Task: estimate the HSE06 result for a Hf dopant on a Cd site in Cd2GeAs4 [Pnma, orthorhombic] (substitution level 1/8) (remark: doubtful: it includes the strain energy of another functional's geometry).
Answer: energy of substitution 0.49 eV

Task: estimate the r2SCAN+rVV10 result for a Hf dopant on a Co site in Co2ZrSi2 [I4/mmm, tetragonal] (substitution level 1/10).
Answer: energy of substitution 2.16 eV

Q: What does PET-MAD-S 1.6 (machine-learned potential) give for a P dopant on an As site (site 1 of 2) in Cd2Sn2As3Sb [C2, monoclinic] (substitution level 1/12)?
A: The energy of substitution is 0.05 eV.

Q: What does PBEsol give for Ni substituting for Rh in Sr3InRhO6 [R-3c] (1 in 4)?
A: The energy of substitution is 0.54 eV.

Task: estimate the revTPSS result for a S dopant on an As site in In4P2AsSb [I-42m, tetragonal] (substitution level 1/4) (remark: doubtful: it includes the strain energy of another functional's geometry).
Answer: energy of substitution -0.04 eV

Task: estimate the SevenNet-l3i5 (machine-learned potential) result for Br substituting for Te in GaSiTe4 [I-4] (1 in 20).
Answer: energy of substitution -0.87 eV

Task: estimate the SevenNet-l3i5 (machine-learned potential) result for a Cl dopant on a S site (6-fold site) in La3NOS2 [C2/m, monoclinic] (substitution level 1/8).
Answer: energy of substitution -0.24 eV

Task: estimate the HSE06 result for an Ag dopant on a Cu site in Ba4Mg2RhCu [P-6m2, hexagonal] (substitution level 1/4).
Answer: energy of substitution -0.41 eV